Formula & Space group & System & Method & Remark & Result \\
\hline
NiO (nickel(II) oxide) & P4_2/mmc, #131 & -1% uniaxial strain along [100] & LDA & - & E(ε) − E(0) 0.714 meV/atom; uniaxial stress (tension positive) -2.472 GPa \\
A15 trivanadium silicide & Pm-3n, #223 & +1% biaxial strain in the (111) plane & PET-MAD-S 1.6 (machine-learned potential) & - & E(ε) − E(0) 2.355 meV/atom; direction-averaged in-plane stress σ_ip (positive for tension) 2.964 GPa \\
ordered Cd0.8Hg0.2Te & I-4, #82 & +2% biaxial strain in the (001) plane & Stillinger-Weber (force field) & - & E(ε) − E(0) 4.917 meV/atom; direction-averaged in-plane stress σ_ip (positive for tension) 1.136 GPa \\
Fe3Rh3AsP2 & Pm, #6 & +2.25% uniaxial strain along [010], other dimensions held & PBE & doubtful & E(ε) − E(0) 4.178 meV/atom \\
Ni2B (dinickel boride) & I4/mcm, #140 & -1% biaxial strain in the (110) plane & PET-OMat-S (machine-learned potential) & - & E(ε) − E(0) 2.409 meV/atom; direction-averaged in-plane stress σ_ip (positive for tension) -4.484 GPa \\
Mg2ZnO3 & Immm, #71 & +4.5% biaxial strain in the (001) plane, other dimensions held & rigid-ion Morse (force field) & - & E(ε) − E(0) 43.53 meV/atom; direction-averaged in-plane stress σ_ip (positive for tension) 14.81 GPa \\
ThPt2Ge2 & P4/nmm, #129 & +2% biaxial strain in the (001) plane & PBEsol & doubtful & E(ε) − E(0) 7.181 meV/atom \\
ordered Hg0.25Zn0.75S & P3m1, #156 & -1% biaxial strain in the (10-10) plane & PBEsol & - & E(ε) − E(0) 1.716 meV/atom; direction-averaged in-plane stress σ_ip (positive for tension) -1.232 GPa \\
InGaSe2 & - & sheet, -0.75% biaxial strain in its plane & MACE-MPA-0 (machine-learned potential) & - & E(ε) − E(0) 0.939 meV/atom; avg. in-plane σ_2D (tension > 0) -0.606 N/m \\
zinc-blende cadmium telluride & - & +1.2% uniaxial strain along [001] & B3LYP+D3(BJ) & doubtful: it includes the strain energy of another functional's geometry & E(ε) − E(0) 0.172 meV/atom \\
ordered ZnS0.875Se0.125 & P3m1, #156 & -1.5% biaxial strain in the (0001) plane & Stillinger-Weber (force field) & - & E(ε) − E(0) 3.402 meV/atom; direction-averaged in-plane stress σ_ip (positive for tension) -1.913 GPa \\
NbMo & Cmmm & -3% biaxial strain in the (001) plane & MACE-MPA-0 (machine-learned potential) & - & E(ε) − E(0) 34.23 meV/atom; direction-averaged in-plane stress σ_ip (positive for tension) -11.51 GPa \\